adsorbed Ir monomer on Ti(0001) stretched biaxially by 3% / GGA-PBEsol / nearest Ti neighbor distance in the transition-state geometry of the most favorable hop 2.33 angstrom / zTS − z_top(clean) for the lowest-barrier hop 1.62 angstrom / magnitude of the adatom's Hirshfeld spin moment at the transition state of the lowest-barrier hop 0.01 μB
single Rh adatom at a B-type step on Rh(111) with Ti in every other edge site / GGA-PBEsol (remark: the adatom is metastable, as it's lower once it enters or rearranges the surface; the added element's arrangement is assumed) / closest Ti contact distance at the base of the step 2.37 angstrom / Bader net atomic charge at the bottom of the step -0.28 e / unsigned Hirshfeld atomic spin moment at the foot of the step 0.00 μB